LiInF4 (Pbcn) | r2SCAN+rVV10 | electron band mass: 0.58 m_0
rhombohedral ScInF₆ (R3̄, no. 148) | r2SCAN+rVV10 | electron band mass: 0.70 m_0
cubic Rb₂SnCl₆ (Fm3̄m, no. 225) | r2SCAN+rVV10 | electron band mass: 0.50 m_0
orthorhombic NaInGeO₄ (Pnma, no. 62) | r2SCAN+rVV10 | electron band mass: 0.32 m_0
Ga2SnO4Cl2 (C2/m) | r2SCAN+rVV10 | electron band mass: 0.38 m_0
trigonal Li₂PbF₆ (P3̄1m, no. 162) | r2SCAN+rVV10 | electron band mass: 0.98 m_0
rosiaite-type PbSb₂O₆ | r2SCAN+rVV10 | electron band mass: 0.44 m_0
nadorite (PbSbO₂Cl) | DFT (r2SCAN) | electron band mass: 0.33 m_0
TlThSbO6 (P312) | r2SCAN+rVV10 | electron band mass: 0.52 m_0
tetragonal LiInO₂ | r2SCAN+rVV10 | electron band mass: 0.31 m_0
orthorhombic PbCu₂SiS₄ (Pmn2₁, no. 31) | r2SCAN+rVV10 | electron band mass: 0.64 m_0
tetragonal LiGaGeO₄ (P4₁22, no. 91) | r2SCAN+rVV10 | electron band mass: 0.35 m_0
rhombohedral YOF (R3̄m, no. 166) | r2SCAN+rVV10 | electron band mass: 1.37 m_0
monoclinic CaIn₂O₂Cl₄ (C2/m, no. 12) | DFT (r2SCAN) | electron band mass: 0.47 m_0
rhombohedral PbAsO₃Br (R3̄, no. 148) | DFT (r2SCAN) | electron band mass: 0.51 m_0